| compound | space group | case | method | surface formation energy [J/m^2] |
|---|---|---|---|---|
| Cu1 Se1 | F-43m, no. 216 | (110) slab, film 7.6 angstroms in thickness | PBEsol | 0.51 |
| zinc-blende GaSb | F-43m | (110) surface, 17.3 Å film | PET-OMat-S+D3(BJ) (machine-learned potential) | 0.67 |
| delafossite PdCoO2 | R-3m | (11-20) surface, 5.6 Å film | SevenNet-0 (machine-learned potential) | 0.66 |
| Si4 Ti1 Zr1 | F222, no. 22 | (110) slab, film 4.3 angstroms in thickness | PBE | 1.74 |